Simulation summary

Q: What does AM05 give for Nb3Co8Zn (space group P3m1)?
A: The magnetization M is 0.28 μB per atom.